Compound  Space group  Case  Functional  Remark  1D anharmonic fundamental frequency along this mode [cm⁻¹]  First overtone ν02 (anharmonic) [cm⁻¹]  Anharmonic v = 0 → 1 transition wavenumber on deuteration (H → D) [cm⁻¹]  Anharmonic H/D frequency ratio  Anharmonic frequency shift relative to the harmonic value [%]
anatase TiO2  I41/amd  Al on Ti's site next to interstitial H, charge 0, C1 symmetry, local vibrational mode: the highest of 2, mainly a stretch of O-H  r2SCAN  -  3399  6613  2507  1.356  -5.0
hafnium zirconate (HfZrO4)  Pc  defect pair of a carbon-on-oxygen substitution and hydrogen in an interstitial position (C_O–H_i), polar orthorhombic phase, Hf and Zr in alternate (001) planes, charge +3, at a 3-fold site of O, C1 symmetry, local vibrational mode: the highest of 5, mainly a stretch of C-H  r2SCAN  the structure may be metastable in r2SCAN; the neighbours' giving way would lower it by roughly 1%  2890  5667  2137  1.353  -3.9
monoclinic hafnium(IV) oxide  -  defect pair of a carbon-on-oxygen substitution and hydrogen in an interstitial position (C_O–H_i), charge +1, at a 3-fold site of O, C1 symmetry, local vibrational mode: the highest of 3, mainly a stretch of C-H  r2SCAN  -  3029  5946  2240  1.352  -3.6
aluminium nitride (AlN)  -  defect pair of a scandium-on-aluminum substitution and hydrogen in an interstitial position (Sc_Al–H_i), charge +1, Cs symmetry, local vibrational mode: the highest of 3, mainly a stretch of N-H  r2SCAN  -  3095  6011  2295  1.349  -5.3